Calculated properties

| Compound | Symmetry | Case | Method | Remark | Result |
|---|---|---|---|---|---|
| wurtzite GaN | P63mc | interstitial Ir, charge +2, spin 1/2, about Cs symmetry | DD-PBE0 on HSE06 geometries | this charge is never the stable one | combined contribution of all gallium atoms to the net spin magnetisation 0.03 electrons; combined contribution of all iridium atoms to the net spin magnetisation 0.51 electrons; combined contribution of all nitrogen atoms to the net spin magnetisation 0.46 electrons |
| β-Ga2O3 | - | platinum dopant on a gallium site, net charge 0, electron spin 1/2, host Ga site with 6 bonds to O averaging 2.00 Å, symmetry close to C1 | DD-PBE0 on HSE06 geometries | - | combined contribution of all gallium atoms to the net spin magnetisation 0.01 electrons; combined contribution of all oxygen atoms to the net spin magnetisation 0.36 electrons; combined contribution of all platinum atoms to the net spin magnetisation 0.64 electrons |